SiH4 adsorbed on the (111) face of rhodium with an existing adlayer of 1.9 acac/nm², 1.57 nm² cell, acac: acetylacetonate | rev-vdW-DF2 (remark: an adsorbed state may be short-lived; it may split as it lands) | nearest-neighbour H_ads–Rh_surf distance 1.87 Å | maximum Si–H bond distance in the adsorbate 1.54 Å